## RbY(SeO4)2 in P-3
r2SCAN results
field gradient Vzz (Se): -6.73 ×10²¹ V/m²
field gradient's asymmetry (Se): 0.00